Within RPBE ΔSCF on r2SCAN+rVV10 geometries, a C atom (in CH3; bonded to 3 H, and to Si of the surface) of reacted ZnMe2 (split into CH3Zn (on Co) and CH3 (on Si)) on clean Si-Co-Si trilayer-terminated CoSi$_2$(111) (surface coverage 0.91 nm⁻²) (remark: its lab check passed, but had no case like this; other products may be lower) is found to have a core-level C 1s binding energy (from the Fermi level, calibrated to one measured line) of 283.27 eV.